* clean TiN(100), reaction [C2H3O2]* + Ru(dmbd)(CO)3 → [C2H3O2]Ru(dmbd)(CO)2* + CO (Ru(dmbd)(CO)3 = tricarbonyl(2,3-dimethylbutadiene)ruthenium) at a full inhibitor layer of acetic acid (bound by AcOH → C2H3O2* + ½ H2; 5.6 per nm²), 1.78 nm² cell, gas at 10 Pa: transition-state theory on rev-vdW-DF2//r2SCAN+rVV10 (remark: not checked against measurements; from a constrained structure, not a true saddle; its electronic state is in doubt; with estimated vibrations) log10 of the rate constant from the adsorbed state in s⁻¹ at 250 °C -30.7
* OH-terminated amorphous SiO$_2$ (4.1 OH nm⁻²), reaction [C2H3O2]* + Ru(acac)2(CO)2 → [C2H3O2]Ru(acac)2(CO)* + CO (Ru(acac)2(CO)2 = bis(acetylacetonato)dicarbonylruthenium) at a full inhibitor layer of acetic acid (bound by AcOH + OH* → C2H3O2* + H2O; 3.4 per nm²), 1.45 nm² cell, gas at 10 Pa: transition-state theory on HSE06-D3(BJ)//r2SCAN+rVV10 (remark: not checked against measurements; an unconfirmed saddle; crowded by its periodic images; one patch of a glass that a learned potential made; the slab has a lower form; with estimated vibrations) log10 of the rate constant from the adsorbed state in s⁻¹ at 250 °C -10.7
* clean ruthenium (0001) surface, reaction HfCp(NMe2)3 → Hf(C5H5)(NMe2)2* + NMe2* (HfCp(NMe2)3 = (cyclopentadienyl)tris(dimethylamido)hafnium) at a full inhibitor layer of butanethiol (bound by BuSH → C4H9S* + ½ H2; 5.7 per nm²), less one molecule per cell,, 1.57 nm² cell, gas at 10 Pa: transition-state theory on optB88-vdW//r2SCAN+rVV10 (remark: not checked against measurements; from a constrained structure, not a true saddle; with estimated vibrations) log10 of the rate constant from the adsorbed state in s⁻¹ at 250 °C -40.2
* OH-terminated amorphous Al$_2$O$_3$ (7.2 OH nm⁻²), reaction butanal → C4H7O* + H* (as an enolate), 1.11 nm² cell, gas at 10 Pa: transition-state theory on HSE06-D3(BJ)//r2SCAN+rVV10 (remark: r2SCAN+rVV10 missed its lab check on sticking probabilities; includes a surface proton's move; one patch of a glass that a learned potential made; the slab has a lower form; with estimated vibrations) log10 of the rate constant from the adsorbed state in s⁻¹ at 250 °C 2.3
* clean tungsten (110) surface, reaction Hf(OtBu)4 → Hf(OtBu)3* + OtBu* (Hf(OtBu)4 = tetrakis(tert-butoxo)hafnium) at a full inhibitor layer of trimethoxy(propyl)silane (bound by Si(nPr)(OMe)3 → SiC5H13O2* + CH2O* + ½ H2; 2.0 per nm²), 1.48 nm² cell, gas at 10 Pa: transition-state theory on rev-vdW-DF2//r2SCAN+rVV10 (remark: not checked against measurements; from a constrained structure, not a true saddle; the inhibitors move aside, over an unknown barrier; with estimated vibrations) log10 of the rate constant from the adsorbed state in s⁻¹ at 250 °C -34.9
* amorphous Si3N4 with 4.3 NH2 and 4.3 NH per nm², carrying the product of Ru(dmbd)(CO)3 → Ru(dmbd)(CO)2* + CO, reaction Ru(dmbd)(CO)2* + H2 → Ru(dmbd)(CO)(H2)* + CO (with the co-reactant's H-H bond parted), 1.16 nm² cell, gas at 10 Pa: transition-state theory on ωB97M-V//r2SCAN+rVV10 (remark: not checked against measurements; its edge-sharing tetrahedra may be unusually reactive; one patch of a glass that a learned potential made; the ligand could probably leave far faster unaided; the slab has a lower form; with estimated vibrations) log10 of the rate constant from the adsorbed state in s⁻¹ at 250 °C -7.7
* OH-terminated amorphous HfO$_2$ (6.7 OH nm⁻²), reaction O-H* + Ru(EtCp)2 → O-Ru(EtCp)* + EtCpH (Ru(EtCp)2 = bis(ethylcyclopentadienyl)ruthenium) at a full inhibitor layer of butylphosphonic acid (bound by BuPO3H2 + OH* → PC4H10O3* + H2O; 3.3 per nm²), 1.19 nm² cell, gas at 10 Pa: transition-state theory on ωB97M-V//r2SCAN+rVV10 (remark: not checked against measurements; one patch of a glass that a learned potential made; with estimated vibrations) log10 of the rate constant from the adsorbed state in s⁻¹ at 250 °C -23.8
* native copper oxide modeled as Cu$_2$O(100) with 5.6 bridging OH nm⁻², reaction O-H* + Ru(tmm)(CO)3 → O-Ru(CO)3(tmm·H)* (Ru(tmm)(CO)3 = tricarbonyl(trimethylenemethane)ruthenium) at a full inhibitor layer of ethanol (bound by EtOH + OH* → C2H5O* + H2O; 5.6 per nm²), less one molecule per cell,, 1.43 nm² cell, gas at 10 Pa: transition-state theory on optB88-vdW//r2SCAN+rVV10 (remark: not checked against measurements; with estimated vibrations) log10 of the rate constant from the adsorbed state in s⁻¹ at 250 °C -7.2